Computed values

tetragonal SrI₂Br₄ (I4₁/a) | r2SCAN+rVV10 | density ρ: 4.45 g cm⁻³ | energy relative to competing phases: 77 meV per atom | cohesive energy per atom: 2.54 eV per atom
orthorhombic LiTiMoS₄ (Imma) | r2SCAN | density ρ: 3.51 g cm⁻³ | energy relative to competing phases: 121 meV per atom | cohesive energy per atom: 4.62 eV per atom